Relaxed structures from a DFT study of the reaction (O)2Al(OiPr)* + H2O → (O)2Al(OH)* + iPrOH (co-reactant's ligand exchange; following O-H* + AlMe2(OiPr) → O-AlMe(OiPr)* + CH4 and then O-H* + O-AlMe(OiPr)* → (O)2Al(OiPr)* + CH4; the grafted Al is bonded to two O, one OH and one Si of the surface) on amorphous SiO2 with 4.1 OH per nm²

They can include metastable forms, forms that only their symmetry keeps from distorting, and reference structures, such as a clean host or a free molecule. Many lattices were held, and may come from another functional. Learned potentials proposed many of the starting structures, and made any amorphous part.

A slab (1 Al, 11 H, 61 O and 29 Si atoms), relaxed in r2SCAN+rVV10 with the first 34 atoms held:
102
Lattice="12.0481 0 0 -0.1842 12.0409 0 0 0 27.5" pbc="T T F"
H 6.495 8.504 6
H 1.397 2.37 6.221
H 5.891 4.253 6.189
H 11.44 11.547 6.236
O 0.269 11.59 6.618
O 0.771 2.226 6.933
O 8.161 3.645 7.092
H 10.634 4.226 7.212
Si 6.606 3.958 7.436
Si 6.571 8.685 7.449
Si 0.771 0.764 7.654
O 7.192 10.182 7.744
H 2.94 4.14 7.884
Si 9.444 3.98 8.027
O 5.941 2.668 8.148
O 7.549 7.546 8.092
O 5.076 8.57 8.086
O 2.237 0.405 8.21
O 6.488 5.182 8.481
O 9.145 0.083 8.704
O 11.695 0.874 8.784
O 9.067 5.368 8.81
O 3.884 10.753 8.875
O 9.703 2.679 8.951
Si 7.654 6.183 8.968
Si 7.948 10.878 9
Si 3.326 0.06 9.346
Si 10.2 1.178 9.301
Si 4.285 9.267 9.312
O 8.806 9.659 9.647
O 2.968 8.441 9.835
O 6.863 11.426 10.101
O 5.329 9.28 10.562
O 2.308 11.819 10.685
Si 3.004 4.295 9.332
O 2.992 5.891 9.473
O 4.472 1.164 9.661
Si 5.363 2.519 9.67
O 4.374 3.747 9.989
O 1.791 3.591 10.152
O 7.307 6.463 10.519
Si 2.851 7.024 10.584
O 6.529 2.636 10.807
O 10.358 1.099 10.902
Si 9.2 9.485 11.215
O 1.42 6.801 11.319
O 10.686 10.019 11.475
O 11.73 3.284 11.591
O 4.142 7.032 11.582
Si 1.303 3.318 11.677
O 9.009 7.973 11.733
Si 7.101 11.492 11.708
O 9.041 3.175 11.798
Si 10.452 2.354 11.93
Si 7.654 7.105 11.95
Si 4.964 8.406 11.919
O 7.965 0.864 12.019
Si 7.599 2.432 12.016
Si 2.023 0.295 12.138
O 8.18 10.365 12.109
O 1.965 1.926 12.219
O 0.341 11.809 12.367
O 6.407 7.986 12.517
O 1.73 4.573 12.647
O 5.864 11.323 12.732
Si 1.215 6.117 12.784
O 3.962 9.264 12.847
Si 11.449 10.58 12.782
O 7.952 5.967 13.049
O 0.277 9.316 13.281
O 2.775 11.644 13.268
O 10.731 1.8 13.416
O 11.761 6.109 13.412
O 7.087 2.743 13.52
O 1.98 7.183 13.762
O 10.411 11.201 13.884
Si 3.379 10.295 13.955
Si 1.177 8.489 14.351
H 7.969 10.284 14.383
Si 5.961 11.276 14.394
Si 10.276 0.662 14.478
Si 8.548 5.853 14.53
O 9.268 4.303 14.719
O 8.718 0.919 14.757
H 10.236 4.209 14.759
O 9.72 6.947 14.783
Si 7.363 1.83 14.874
Si 11.295 6.577 14.924
O 2.269 9.543 14.879
O 7.148 10.305 14.885
O 4.571 10.683 14.946
O 6.181 0.741 14.955
O 0.109 7.87 15.409
O 7.541 5.655 15.746
O 11.045 0.883 15.885
O 11.527 5.3 15.887
H 11.944 0.568 15.992
O 7.394 2.737 16.18
Al 8.26 4.185 16.378
H 10.947 5.114 16.658
O 9.478 4.419 17.563
H 9.687 3.786 18.25

A slab (1 Al, 11 H, 61 O and 29 Si atoms), relaxed in r2SCAN+rVV10 with the first 34 atoms held:
102
Lattice="12.0481 0 0 -0.1842 12.0409 0 0 0 27.5" pbc="T T F"
H 6.495 8.504 6
H 1.397 2.37 6.221
H 5.891 4.253 6.189
H 11.44 11.547 6.236
O 0.269 11.59 6.618
O 0.771 2.226 6.933
O 8.161 3.645 7.092
H 10.634 4.226 7.212
Si 6.606 3.958 7.436
Si 6.571 8.685 7.449
Si 0.771 0.764 7.654
O 7.192 10.182 7.744
H 2.94 4.14 7.884
Si 9.444 3.98 8.027
O 5.941 2.668 8.148
O 7.549 7.546 8.092
O 5.076 8.57 8.086
O 2.237 0.405 8.21
O 6.488 5.182 8.481
O 9.145 0.083 8.704
O 11.695 0.874 8.784
O 9.067 5.368 8.81
O 3.884 10.753 8.875
O 9.703 2.679 8.951
Si 7.654 6.183 8.968
Si 7.948 10.878 9
Si 3.326 0.06 9.346
Si 10.2 1.178 9.301
Si 4.285 9.267 9.312
O 8.806 9.659 9.647
O 2.968 8.441 9.835
O 6.863 11.426 10.101
O 5.329 9.28 10.562
O 2.308 11.819 10.685
Si 3.016 4.298 9.328
O 3.035 5.896 9.445
O 4.473 1.16 9.656
Si 5.363 2.513 9.665
O 4.377 3.739 9.993
O 1.795 3.625 10.16
O 7.321 6.449 10.525
Si 2.868 7.018 10.562
O 6.535 2.619 10.787
O 10.34 1.097 10.905
Si 9.188 9.483 11.22
O 1.414 6.79 11.252
O 10.66 10.042 11.5
O 11.718 3.28 11.551
O 4.142 7.024 11.577
Si 1.287 3.324 11.671
O 9.01 7.97 11.743
Si 7.087 11.492 11.707
O 9.027 3.18 11.779
Si 10.439 2.366 11.919
Si 4.971 8.397 11.919
Si 7.589 2.436 12.008
Si 7.668 7.079 11.964
Si 2.008 0.297 12.137
O 7.944 0.861 12.057
O 8.152 10.352 12.109
O 1.959 1.935 12.209
O 0.318 11.834 12.368
O 6.409 7.956 12.519
O 1.661 4.591 12.658
Si 1.16 6.146 12.717
O 5.833 11.303 12.705
O 3.963 9.246 12.85
Si 11.394 10.64 12.812
O 7.989 5.94 13.062
O 11.681 6.202 13.289
O 2.757 11.625 13.257
O 10.71 1.853 13.417
O 0.201 9.375 13.353
O 7.058 2.797 13.489
O 1.919 7.201 13.71
O 10.325 11.283 13.872
Si 3.371 10.283 13.95
Si 1.141 8.505 14.344
H 7.932 10.283 14.29
Si 5.939 11.294 14.366
Si 10.229 0.748 14.492
Si 8.464 5.839 14.596
O 8.682 1.045 14.828
Si 11.26 6.583 14.833
O 9.681 6.895 14.846
O 6.133 0.77 14.88
Si 7.28 1.9 14.864
O 2.268 9.517 14.873
O 7.168 10.38 14.869
O 4.565 10.679 14.936
O 9.14 4.319 14.986
H 10.096 4.291 15.205
O 0.097 7.824 15.399
O 7.331 5.773 15.709
O 11.156 0.97 15.802
O 11.468 5.26 15.776
O 7.134 2.815 16.148
H 0.297 4.98 16.05
Al 7.883 4.298 16.516
H 10.811 0.703 16.657
O 8.641 4.375 18.024
H 8.913 5.189 18.444

A slab (1 Al, 11 H, 61 O and 29 Si atoms), relaxed in r2SCAN+rVV10 with the first 34 atoms held:
102
Lattice="12.0481 0 0 -0.1842 12.0409 0 0 0 27.5" pbc="T T F"
H 6.495 8.504 6
H 1.397 2.37 6.221
H 5.891 4.253 6.189
H 11.44 11.547 6.236
O 0.269 11.59 6.618
O 0.771 2.226 6.933
O 8.161 3.645 7.092
H 10.634 4.226 7.212
Si 6.606 3.958 7.436
Si 6.571 8.685 7.449
Si 0.771 0.764 7.654
O 7.192 10.182 7.744
H 2.94 4.14 7.884
Si 9.444 3.98 8.027
O 5.941 2.668 8.148
O 7.549 7.546 8.092
O 5.076 8.57 8.086
O 2.237 0.405 8.21
O 6.488 5.182 8.481
O 9.145 0.083 8.704
O 11.695 0.874 8.784
O 9.067 5.368 8.81
O 3.884 10.753 8.875
O 9.703 2.679 8.951
Si 7.654 6.183 8.968
Si 7.948 10.878 9
Si 3.326 0.06 9.346
Si 10.2 1.178 9.301
Si 4.285 9.267 9.312
O 8.806 9.659 9.647
O 2.968 8.441 9.835
O 6.863 11.426 10.101
O 5.329 9.28 10.562
O 2.308 11.819 10.685
Si 3.014 4.298 9.328
O 3.032 5.896 9.443
O 4.472 1.161 9.657
Si 5.362 2.513 9.665
O 4.376 3.74 9.992
O 1.794 3.624 10.159
O 7.323 6.448 10.526
Si 2.868 7.017 10.561
O 6.536 2.62 10.785
O 10.34 1.098 10.905
Si 9.189 9.485 11.22
O 1.415 6.788 11.251
O 10.661 10.045 11.501
O 11.718 3.28 11.554
O 4.143 7.022 11.574
Si 1.287 3.323 11.671
O 9.012 7.971 11.742
Si 7.087 11.491 11.707
O 9.027 3.18 11.781
Si 10.439 2.366 11.92
Si 4.972 8.395 11.918
Si 7.589 2.437 12.007
Si 7.671 7.079 11.964
Si 2.01 0.295 12.138
O 7.943 0.861 12.056
O 8.154 10.353 12.109
O 1.959 1.933 12.208
O 0.321 11.831 12.375
O 6.411 7.955 12.518
O 1.665 4.589 12.657
Si 1.163 6.144 12.717
O 5.835 11.301 12.706
O 3.964 9.244 12.848
Si 11.393 10.64 12.816
O 7.996 5.941 13.062
O 11.686 6.195 13.295
O 2.763 11.625 13.256
O 10.71 1.853 13.419
O 0.194 9.371 13.358
O 7.054 2.798 13.487
O 1.923 7.201 13.707
Si 3.374 10.282 13.949
O 10.322 11.284 13.874
Si 1.142 8.502 14.344
H 7.935 10.281 14.293
Si 5.941 11.293 14.366
Si 10.225 0.749 14.494
Si 8.466 5.84 14.597
O 8.679 1.051 14.828
Si 11.265 6.577 14.838
O 6.13 0.77 14.877
Si 7.274 1.903 14.862
O 9.687 6.891 14.852
O 2.268 9.518 14.869
O 7.172 10.384 14.873
O 4.568 10.674 14.936
O 9.136 4.318 14.991
H 10.092 4.289 15.209
O 0.104 7.817 15.402
O 7.329 5.779 15.707
O 11.149 0.968 15.807
O 11.47 5.253 15.782
H 0.302 4.946 16.013
O 7.124 2.818 16.144
Al 7.87 4.301 16.517
H 10.785 0.736 16.664
O 8.613 4.375 18.033
H 8.889 5.187 18.454

A slab (1 Al, 11 H, 61 O and 29 Si atoms), relaxed in r2SCAN+rVV10 with the first 34 atoms held:
102
Lattice="12.0481 0 0 -0.1842 12.0409 0 0 0 27.5" pbc="T T F"
H 6.495 8.504 6
H 1.397 2.37 6.221
H 5.891 4.253 6.189
H 11.44 11.547 6.236
O 0.269 11.59 6.618
O 0.771 2.226 6.933
O 8.161 3.645 7.092
H 10.634 4.226 7.212
Si 6.606 3.958 7.436
Si 6.571 8.685 7.449
Si 0.771 0.764 7.654
O 7.192 10.182 7.744
H 2.94 4.14 7.884
Si 9.444 3.98 8.027
O 5.941 2.668 8.148
O 7.549 7.546 8.092
O 5.076 8.57 8.086
O 2.237 0.405 8.21
O 6.488 5.182 8.481
O 9.145 0.083 8.704
O 11.695 0.874 8.784
O 9.067 5.368 8.81
O 3.884 10.753 8.875
O 9.703 2.679 8.951
Si 7.654 6.183 8.968
Si 7.948 10.878 9
Si 3.326 0.06 9.346
Si 10.2 1.178 9.301
Si 4.285 9.267 9.312
O 8.806 9.659 9.647
O 2.968 8.441 9.835
O 6.863 11.426 10.101
O 5.329 9.28 10.562
O 2.308 11.819 10.685
Si 3.004 4.296 9.332
O 2.993 5.892 9.474
O 4.473 1.164 9.661
Si 5.363 2.519 9.671
O 4.374 3.748 9.989
O 1.79 3.594 10.152
O 7.306 6.462 10.519
Si 2.852 7.025 10.585
O 6.526 2.637 10.811
O 10.36 1.102 10.903
Si 9.202 9.483 11.213
O 1.421 6.803 11.321
O 10.69 10.009 11.468
O 11.73 3.291 11.588
O 4.142 7.032 11.583
Si 1.304 3.319 11.677
O 9.009 7.971 11.734
Si 7.104 11.493 11.707
O 9.04 3.179 11.793
Si 10.453 2.36 11.927
Si 7.654 7.104 11.949
Si 4.964 8.407 11.92
O 7.971 0.864 12.013
Si 7.601 2.432 12.015
Si 2.02 0.295 12.139
O 8.182 10.364 12.107
O 1.964 1.926 12.215
O 0.337 11.809 12.359
O 6.407 7.985 12.518
O 1.73 4.574 12.648
O 5.868 11.326 12.732
Si 1.216 6.118 12.785
Si 11.454 10.575 12.775
O 3.965 9.265 12.85
O 7.952 5.965 13.048
O 0.287 9.315 13.274
O 2.775 11.641 13.264
O 10.729 1.812 13.416
O 11.759 6.114 13.41
O 7.102 2.734 13.526
O 1.98 7.179 13.768
O 10.398 11.184 13.869
Si 3.379 10.297 13.957
Si 1.182 8.49 14.35
H 7.951 10.257 14.34
Si 5.963 11.272 14.393
Si 10.296 0.654 14.455
Si 8.552 5.849 14.526
O 8.731 0.891 14.747
O 9.283 4.304 14.715
H 10.252 4.216 14.755
O 9.718 6.95 14.784
Si 7.384 1.813 14.873
Si 11.295 6.585 14.92
O 2.275 9.54 14.883
O 7.153 10.298 14.877
O 4.572 10.685 14.946
O 6.195 0.733 14.965
O 0.104 7.881 15.406
O 7.546 5.643 15.742
O 11.195 0.902 15.78
O 11.534 5.311 15.886
O 7.431 2.716 16.183
H 11.296 0.186 16.41
Al 8.276 4.177 16.372
H 10.958 5.124 16.659
O 9.483 4.423 17.566
H 9.696 3.792 18.253

A slab (1 Al, 11 H, 61 O and 29 Si atoms), relaxed in r2SCAN+rVV10 with the first 34 atoms held:
102
Lattice="12.0481 0 0 -0.1842 12.0409 0 0 0 27.5" pbc="T T F"
H 6.495 8.504 6
H 1.397 2.37 6.221
H 5.891 4.253 6.189
H 11.44 11.547 6.236
O 0.269 11.59 6.618
O 0.771 2.226 6.933
O 8.161 3.645 7.092
H 10.634 4.226 7.212
Si 6.606 3.958 7.436
Si 6.571 8.685 7.449
Si 0.771 0.764 7.654
O 7.192 10.182 7.744
H 2.94 4.14 7.884
Si 9.444 3.98 8.027
O 5.941 2.668 8.148
O 7.549 7.546 8.092
O 5.076 8.57 8.086
O 2.237 0.405 8.21
O 6.488 5.182 8.481
O 9.145 0.083 8.704
O 11.695 0.874 8.784
O 9.067 5.368 8.81
O 3.884 10.753 8.875
O 9.703 2.679 8.951
Si 7.654 6.183 8.968
Si 7.948 10.878 9
Si 3.326 0.06 9.346
Si 10.2 1.178 9.301
Si 4.285 9.267 9.312
O 8.806 9.659 9.647
O 2.968 8.441 9.835
O 6.863 11.426 10.101
O 5.329 9.28 10.562
O 2.308 11.819 10.685
Si 3.025 4.299 9.331
O 3.033 5.895 9.462
O 4.476 1.161 9.661
Si 5.369 2.511 9.667
O 4.392 3.744 9.996
O 1.813 3.603 10.154
O 7.31 6.459 10.52
Si 2.858 7.021 10.577
O 6.557 2.614 10.786
O 10.336 1.075 10.901
Si 9.189 9.475 11.219
O 1.412 6.787 11.273
O 11.739 3.258 11.535
O 10.661 10.033 11.498
O 4.137 7.034 11.587
Si 1.31 3.319 11.671
O 9.009 7.964 11.735
Si 7.088 11.483 11.707
O 9.063 3.158 11.839
Si 10.486 2.325 11.917
Si 4.966 8.406 11.923
Si 7.602 2.414 12.009
Si 7.657 7.088 11.963
Si 2.004 0.291 12.138
O 7.965 0.847 12.056
O 8.146 10.338 12.11
O 1.969 1.927 12.214
O 0.31 11.831 12.353
O 6.408 7.98 12.518
O 1.685 4.583 12.646
Si 1.162 6.134 12.746
O 5.836 11.331 12.713
Si 11.409 10.618 12.808
O 3.976 9.261 12.865
O 7.948 5.955 13.057
O 11.692 6.168 13.321
O 0.236 9.372 13.34
O 2.742 11.619 13.264
O 10.761 1.82 13.413
O 7.086 2.784 13.497
H 9.348 3.896 13.608
O 1.934 7.196 13.721
O 10.335 11.252 13.874
Si 3.362 10.285 13.966
H 7.859 10.164 14.224
Si 1.138 8.484 14.36
Si 5.945 11.307 14.374
Si 10.291 0.72 14.499
O 9.389 4.298 14.487
Si 8.577 5.722 14.532
O 6.205 0.774 14.919
O 8.757 1.075 14.856
Si 7.355 1.904 14.877
Si 11.279 6.519 14.892
O 9.693 6.857 14.88
O 2.269 9.507 14.888
O 7.168 10.378 14.861
O 4.555 10.723 14.942
O 0.077 7.827 15.397
H 11.257 4.469 15.685
O 7.455 5.685 15.673
O 11.258 0.927 15.778
O 11.689 5.309 15.883
O 7.193 2.855 16.143
H 11.2 0.318 16.517
Al 6.873 4.429 16.648
O 6.043 4.682 18.081
H 5.846 5.545 18.442
